Simulation summary

[ωB97X-D3(BJ)] gaseous InH2(NiPr2)⁺, doublet, cation of: (diisopropylamido)dihydridoindium: centre-to-ligand In–H distance = 1.685 Å, In-N internuclear distance = 2.200 Å, hydrogen–indium–hydrogen angle = 146 degrees, angle between the In–H and In–N bonds = 107 degrees
[ωB97X-D3(BJ)] gaseous InHCl⁺, singlet, cation of: chlorohydridoindium: In-H internuclear distance = 1.647 Å, In-Cl internuclear distance = 2.197 Å, angle between the In–Cl and In–H bonds = 180 degrees
[ωB97X-D3(BJ)] gaseous InH2(NH2), name: amidodihydridoindium: centre-to-ligand In–H distance = 1.709 Å, In-N internuclear distance = 2.006 Å, hydrogen–indium–hydrogen angle = 129 degrees, angle between the In–H and In–N bonds = 115 degrees
[PBE0-D3(BJ)] gaseous [InH2(NEtMe)]2: R(In-H), central atom-ligand = 1.725 Å, R(In-N), central atom-ligand = 2.230 Å, intrinsic atomic orbital charge on the central In = 0.60 e, net Bader charge on the In center = 1.28 e, separation of the two central atoms = 3.248 Å
[ωB97X-D3(BJ)] gaseous InH(NH2)2, name: diamidohydridoindium: centre-to-ligand In–H distance = 1.700 Å, centre-to-ligand In–N distance = 2.009 Å, angle between the In–H and In–N bonds = 123 degrees, nitrogen–indium–nitrogen angle = 113 degrees
[PBE0-D3(BJ)] gaseous [InH2F]2: R(In-H), central atom-ligand = 1.700 Å, R(In-F), central atom-ligand = 2.139 Å, intrinsic atomic orbital charge on the central In = 0.93 e, net Bader charge on the In center = 1.43 e, separation of the two central atoms = 3.366 Å
[ωB97X-D3(BJ)] ligand-exchange pathway from InF3 + BH3 to InHF2 + BH2F in the gas phase: length of the newly formed In–H bond in the first product = 1.68 Å, MBO of the newly formed In–H bond in product 1 = 0.96, Hirshfeld atomic charge of indium in product 1 = 0.80 e, length of the new boron–fluorine bond in the second reaction product = 1.32 Å, Mayer bond order of the new B-F bond in the second product = 1.21, Hirshfeld charge on B in the second product = 0.26 e